Relaxed structures from a DFT study of the reaction C2H5* + H* → C2H6(g) (recombinative desorption) at two top atoms that face each other across a trough (Al-C2H5 and N-H) on otherwise clean AlN(10-10)

They can include metastable forms, forms that only their symmetry keeps from distorting, and reference structures, such as a clean host or a free molecule. Many lattices were held, and may come from another functional. Learned potentials proposed many of the starting structures, and made any amorphous part.

A slab (48 Al, 2 C, 22 H and 48 N atoms), relaxed in r2SCAN+rVV10 with the first 48 atoms held:
120
Lattice="12.4152 0 0 0 9.9456 0 0 0 25" pbc="T T F"
H 0 4.48 6
H 3.104 4.48 6
H 6.208 4.48 6
H 9.311 4.48 6
H 0 9.453 6
H 3.104 9.453 6
H 6.208 9.453 6
H 9.311 9.453 6
H 0 2.213 6.542
H 3.104 2.213 6.542
H 6.208 2.213 6.542
H 9.311 2.213 6.542
H 0 7.186 6.542
H 3.104 7.186 6.542
H 6.208 7.186 6.542
H 9.311 7.186 6.542
Al 0 0 7.501
Al 3.104 0 7.501
Al 6.208 0 7.501
Al 9.311 0 7.501
N 0 1.898 7.501
N 3.104 1.898 7.501
N 6.208 1.898 7.501
N 9.311 1.898 7.501
Al 0 4.973 7.501
Al 3.104 4.973 7.501
Al 6.208 4.973 7.501
Al 9.311 4.973 7.501
N 0 6.871 7.501
N 3.104 6.871 7.501
N 6.208 6.871 7.501
N 9.311 6.871 7.501
Al 1.552 2.486 8.397
Al 4.656 2.486 8.397
Al 7.76 2.486 8.397
Al 10.863 2.486 8.397
N 1.552 4.385 8.397
N 4.656 4.385 8.397
N 7.76 4.385 8.397
N 10.863 4.385 8.397
Al 1.552 7.459 8.397
Al 4.656 7.459 8.397
Al 7.76 7.459 8.397
Al 10.863 7.459 8.397
N 1.552 9.357 8.397
N 4.656 9.357 8.397
N 7.76 9.357 8.397
N 10.863 9.357 8.397
N 1.564 1.874 10.183
N 4.656 1.872 10.171
N 7.748 1.874 10.184
N 10.863 1.872 10.181
Al 1.55 4.929 10.191
Al 4.656 4.929 10.193
Al 7.762 4.93 10.191
Al 10.863 4.932 10.195
N 1.546 6.846 10.17
N 4.656 6.845 10.173
N 7.765 6.846 10.171
N 10.863 6.846 10.175
Al 1.554 9.916 10.197
Al 4.656 9.922 10.187
Al 7.757 9.916 10.197
Al 10.863 9.91 10.2
Al 0.007 2.475 11.049
Al 9.304 2.475 11.05
Al 3.098 7.445 11.024
Al 6.213 7.445 11.024
Al 9.314 7.451 11.04
Al 12.412 7.452 11.04
Al 3.128 2.48 11.082
Al 6.183 2.48 11.082
N -0.001 4.361 11.083
N 3.1 4.365 11.067
N 6.212 4.364 11.067
N 9.312 4.361 11.083
N 0.005 9.337 11.094
N 3.12 9.332 11.101
N 6.192 9.332 11.102
N 9.306 9.337 11.094
N 3.076 6.821 12.84
N 6.236 6.821 12.84
N 0.004 1.847 12.888
N 9.307 1.848 12.889
N 3.134 1.863 12.893
N 6.177 1.864 12.893
Al 3.103 4.903 12.924
Al 6.209 4.902 12.924
N 9.316 6.819 12.869
N 12.41 6.819 12.869
Al 3.063 9.933 12.923
Al 6.249 9.933 12.924
Al 0.001 4.916 12.951
Al 9.31 4.915 12.952
Al -0.001 9.897 12.969
Al 9.312 9.897 12.969
Al 1.573 2.587 13.523
Al 7.738 2.587 13.523
Al 10.863 2.592 13.523
Al 4.656 7.379 13.509
Al 1.541 7.557 13.505
Al 7.77 7.558 13.505
Al 10.863 7.557 13.517
N 1.553 4.341 13.713
N 7.759 4.341 13.715
N 10.863 4.343 13.722
N 4.656 4.427 13.694
N 1.561 9.306 13.739
N 7.75 9.306 13.739
N 10.863 9.306 13.733
N 4.656 9.217 13.756
Al 4.655 2.599 13.889
H 4.656 9.561 14.72
C 4.659 1.897 15.756
H 3.8 1.228 15.937
H 5.546 1.265 15.936
H 3.746 3.646 16.693
H 5.494 3.69 16.681
C 4.637 3.02 16.806
H 4.654 2.644 17.835

A slab (48 Al, 2 C, 22 H and 48 N atoms), relaxed in r2SCAN+rVV10 with the first 48 atoms held:
120
Lattice="12.4152 0 0 0 9.9456 0 0 0 25" pbc="T T F"
H 0 4.48 6
H 3.104 4.48 6
H 6.208 4.48 6
H 9.311 4.48 6
H 0 9.453 6
H 3.104 9.453 6
H 6.208 9.453 6
H 9.311 9.453 6
H 0 2.213 6.542
H 3.104 2.213 6.542
H 6.208 2.213 6.542
H 9.311 2.213 6.542
H 0 7.186 6.542
H 3.104 7.186 6.542
H 6.208 7.186 6.542
H 9.311 7.186 6.542
Al 0 0 7.501
Al 3.104 0 7.501
Al 6.208 0 7.501
Al 9.311 0 7.501
N 0 1.898 7.501
N 3.104 1.898 7.501
N 6.208 1.898 7.501
N 9.311 1.898 7.501
Al 0 4.973 7.501
Al 3.104 4.973 7.501
Al 6.208 4.973 7.501
Al 9.311 4.973 7.501
N 0 6.871 7.501
N 3.104 6.871 7.501
N 6.208 6.871 7.501
N 9.311 6.871 7.501
Al 1.552 2.486 8.397
Al 4.656 2.486 8.397
Al 7.76 2.486 8.397
Al 10.863 2.486 8.397
N 1.552 4.385 8.397
N 4.656 4.385 8.397
N 7.76 4.385 8.397
N 10.863 4.385 8.397
Al 1.552 7.459 8.397
Al 4.656 7.459 8.397
Al 7.76 7.459 8.397
Al 10.863 7.459 8.397
N 1.552 9.357 8.397
N 4.656 9.357 8.397
N 7.76 9.357 8.397
N 10.863 9.357 8.397
N 1.562 1.873 10.181
N 4.656 1.873 10.173
N 7.746 1.875 10.189
N 10.867 1.874 10.186
Al 1.548 4.929 10.191
Al 4.656 4.928 10.192
Al 7.761 4.928 10.192
Al 10.864 4.931 10.195
N 1.545 6.846 10.169
N 4.658 6.845 10.171
N 7.764 6.846 10.171
N 10.863 6.845 10.174
Al 1.553 9.918 10.195
Al 4.655 9.924 10.185
Al 7.758 9.917 10.197
Al 10.864 9.912 10.201
Al 3.098 7.444 11.019
Al 6.213 7.446 11.023
Al 9.314 7.451 11.039
Al 12.412 7.453 11.038
Al 0.015 2.474 11.063
Al 3.121 2.482 11.082
Al 6.18 2.479 11.088
Al 9.307 2.476 11.051
N 3.1 4.365 11.062
N 6.211 4.362 11.071
N 9.312 4.362 11.084
N 12.413 4.36 11.08
N 0.005 9.339 11.096
N 3.119 9.33 11.093
N 6.192 9.335 11.102
N 9.307 9.337 11.095
N 3.078 6.821 12.831
N 6.236 6.822 12.838
N 9.309 1.848 12.892
N 0.019 1.851 12.91
N 3.128 1.865 12.877
N 6.173 1.863 12.917
Al 0.004 4.914 12.946
Al 3.097 4.904 12.914
Al 6.208 4.903 12.925
N 9.316 6.82 12.868
N 12.409 6.819 12.863
Al 3.06 9.934 12.907
Al 6.249 9.93 12.924
Al 9.312 4.917 12.951
Al 0.003 9.899 12.974
Al 9.314 9.897 12.972
Al 7.742 2.59 13.526
Al 10.869 2.593 13.527
Al 4.654 7.378 13.501
Al 1.542 7.55 13.499
Al 7.771 7.557 13.503
Al 10.865 7.557 13.514
Al 1.59 2.583 13.59
N 7.759 4.344 13.716
N 10.864 4.345 13.722
N 1.552 4.352 13.705
N 4.652 4.429 13.692
N 4.652 9.216 13.746
N 1.566 9.299 13.736
N 7.75 9.306 13.742
N 10.865 9.305 13.736
Al 4.636 2.599 13.873
H 4.644 9.565 14.706
H 2.242 1.316 15.495
C 4.325 1.989 15.754
H 2.432 3.082 15.847
H 4.704 1.007 16.069
C 2.82 2.075 16.065
H 4.845 2.707 16.404
H 2.555 1.877 17.111

A slab (48 Al, 2 C, 22 H and 48 N atoms), relaxed in r2SCAN+rVV10 with the first 48 atoms held:
120
Lattice="12.4152 0 0 0 9.9456 0 0 0 25" pbc="T T F"
H 0 4.48 6
H 3.104 4.48 6
H 6.208 4.48 6
H 9.311 4.48 6
H 0 9.453 6
H 3.104 9.453 6
H 6.208 9.453 6
H 9.311 9.453 6
H 0 2.213 6.542
H 3.104 2.213 6.542
H 6.208 2.213 6.542
H 9.311 2.213 6.542
H 0 7.186 6.542
H 3.104 7.186 6.542
H 6.208 7.186 6.542
H 9.311 7.186 6.542
Al 0 0 7.501
Al 3.104 0 7.501
Al 6.208 0 7.501
Al 9.311 0 7.501
N 0 1.898 7.501
N 3.104 1.898 7.501
N 6.208 1.898 7.501
N 9.311 1.898 7.501
Al 0 4.973 7.501
Al 3.104 4.973 7.501
Al 6.208 4.973 7.501
Al 9.311 4.973 7.501
N 0 6.871 7.501
N 3.104 6.871 7.501
N 6.208 6.871 7.501
N 9.311 6.871 7.501
Al 1.552 2.486 8.397
Al 4.656 2.486 8.397
Al 7.76 2.486 8.397
Al 10.863 2.486 8.397
N 1.552 4.385 8.397
N 4.656 4.385 8.397
N 7.76 4.385 8.397
N 10.863 4.385 8.397
Al 1.552 7.459 8.397
Al 4.656 7.459 8.397
Al 7.76 7.459 8.397
Al 10.863 7.459 8.397
N 1.552 9.357 8.397
N 4.656 9.357 8.397
N 7.76 9.357 8.397
N 10.863 9.357 8.397
N 1.556 1.874 10.179
N 4.656 1.871 10.175
N 7.756 1.874 10.18
N 10.865 1.872 10.177
Al 1.552 4.933 10.195
Al 4.656 4.933 10.195
Al 7.759 4.933 10.195
Al 10.863 4.935 10.196
N 1.55 6.844 10.175
N 4.656 6.844 10.175
N 7.76 6.844 10.175
N 10.863 6.845 10.176
Al 1.552 9.911 10.194
Al 4.656 9.91 10.193
Al 7.759 9.91 10.195
Al 10.864 9.908 10.197
Al 0.003 2.478 11.044
Al 9.311 2.478 11.041
Al 3.103 7.45 11.038
Al 6.208 7.45 11.039
Al 0 7.451 11.042
Al 9.311 7.45 11.042
Al 3.112 2.478 11.055
Al 6.199 2.477 11.055
N -0.001 4.362 11.085
N 3.103 4.363 11.082
N 6.208 4.362 11.084
N 9.311 4.362 11.087
N 0.001 9.336 11.088
N 3.104 9.334 11.083
N 6.207 9.335 11.084
N 9.31 9.335 11.087
N 0.003 1.847 12.879
N 6.199 1.85 12.885
N 9.312 1.847 12.874
N 3.114 1.85 12.882
Al 3.107 4.918 12.947
N 0 6.82 12.874
N 3.101 6.82 12.868
N 6.211 6.819 12.87
N 9.311 6.819 12.875
Al 3.103 9.895 12.945
Al 6.208 9.895 12.948
Al 0.002 4.92 12.954
Al 6.199 4.917 12.951
Al 9.309 4.919 12.957
Al 0.002 9.893 12.958
Al 9.311 9.893 12.956
Al 1.56 2.587 13.518
Al 7.757 2.588 13.508
Al 10.864 2.59 13.514
Al 1.553 7.562 13.511
Al 4.655 7.552 13.506
Al 7.758 7.563 13.513
Al 10.863 7.561 13.515
Al 4.657 2.581 13.606
N 1.553 4.341 13.723
N 7.755 4.337 13.727
N 10.863 4.339 13.725
N 4.652 4.351 13.723
N 1.556 9.312 13.732
N 4.655 9.302 13.721
N 7.757 9.313 13.729
N 10.863 9.311 13.725
H 4.607 1.156 15.14
H 2.625 2.919 15.789
H 5.063 2.809 15.868
C 4.519 1.861 15.999
H 2.469 1.191 16.244
C 3.062 2.1 16.379
H 5.066 1.301 16.762
H 2.973 2.416 17.421
